Simulation summary

Q: What does r2SCAN+rVV10 give for the etch step (*Ge)3GeCl + NH3(g) → (*Ge)3Ge(NH2) + HCl(g) (NH3 replacing Cl) on Ge(111), with one Cl on each top Ge atom (1.25 nm² cell)?
A: The ΔE_ZPE of adsorption into the pre-reaction state is 0.03 eV.